Ba<sub>2</sub>Mn<sub>2</sub>PO<sub>3</sub>F<sub>7</sub> [P2<sub>1</sub>/c]; r2SCAN+U; density of states effective mass for electrons 0.53 m_e; effective density of states for electrons at T = 300 K 9.5e+18 cm⁻³; energy separation to the next conduction band of the same spin 0.88 eV; hole density-of-states effective mass 28 m_e; N<sub>v</sub> at 300 K 3.7e+21 cm⁻³; splitting between the top valence band and the next same-spin band 0.00 eV
CaReO4 [Pbcn]; r2SCAN; density of states effective mass for electrons 2.5 m_e; effective density of states for electrons at T = 300 K 1e+20 cm⁻³; energy separation to the next conduction band of the same spin 0.00 eV; exchange splitting between the conduction band minima of the two spin channels 0.22 eV; effective hole mass 3.8 m_e; hole density-of-states effective mass 5.5 m_e